DFT results

gaseous isopropoxodimethylindium (InMe2(OiPr)), C atom (bonded to H, O and 2 C), in the isolated-molecule limit by r2SCAN ΔSCF on r2SCAN+rVV10 geometries (remark: its lab check passed, but lacked some of these elements) -> C 1s binding energy (referenced to the vacuum level, calibrated to one measured line) 291.33 eV, C 1s core-level shift with respect to C bound to 4 H atoms in gaseous CH4 0.49 eV, initial-state component of the C 1s binding energy shift with respect to C coordinated by 4 H atoms in gaseous CH4 1.51 eV, C 1s final-state shift (screening part only) vs. C bonded to 4 H in CH4(g) -1.02 eV